Simulation summary

We ran PET-OMAD-S (machine-learned potential) on C2 In1 Sn1 Y4 (P$\bar{6}$m2) and found that its single-crystal elastic constant C44 is 35.47 GPa, its Hill-averaged Poisson ratio is 0.273, its longitudinal sound velocity v$_l$ (polycrystalline) is 4.565 km/s, its speed of sound (shear waves, polycrystal) is 2.551 km/s and its Debye temperature from elastic constants is 302.0 K.

We ran r2SCAN+D3(BJ) on HfPt4S4Se6 (C2/m) and found that its average interlayer spacing is 5.599 angstrom.

When the neutral point defect Fe$_{\mathrm{Ni}}$ in Fe1 Ni4 Pt4 (I4/mmm) (relative to the pure elements, supercell of 27 atoms) is calculated with DFT-r2SCAN, the energy of formation is -0.4 eV.

We ran DFT-HSE06 on As8 Ga5 In3 (Fmm2) and found that its calculated width of the largest electronic gap close to E$_F$ is 0.839 eV and its calculated energy gap between occupied and unoccupied states is 0.839 eV.